Calculated properties

According to r²SCAN shifted to the HSE06 gap, trigonal BaCl2EuH2O2 in P3m1, No. 156 has a calculated onset above band gap of 0.62 eV, an onset of direct absorption at 10 per μm of 3.74 eV, a direct absorption at 589 nm of 0.00 per μm and an efficiency of an ideal solar cell 0.5 μm thick by direct absorption of 3.4 %. At the r²SCAN shifted to the HSE06 gap + spin-orbit coupling level, defect chalcopyrite HgIn2Te4 in I-4, No. 82 shows a calculated onset above band gap of 0.17 eV, an onset of direct absorption at 10 per μm of 2.12 eV, a direct absorption at 589 nm of 8.8 per μm and an efficiency of an ideal solar cell 0.5 μm thick by direct absorption of 27.7 %. According to r²SCAN shifted to the HSE06 gap + spin-orbit coupling, tetragonal Pb3Se4Sr in I4/mmm, No. 139 has a calculated onset above band gap of 0.12 eV, an onset of direct absorption at 10 per μm of 1.32 eV, a direct absorption at 589 nm of 30 per μm and an efficiency of an ideal solar cell 0.5 μm thick by direct absorption of 7.2 %. According to r²SCAN+rVV10 shifted to the HSE06 gap, RbCuSe4 in P212121 has a calculated onset above band gap of 0.06 eV, an onset of direct absorption at 10 per μm of 2.00 eV, a direct absorption at 589 nm of 17 per μm and an efficiency of an ideal solar cell 0.5 μm thick by direct absorption of 24.7 %.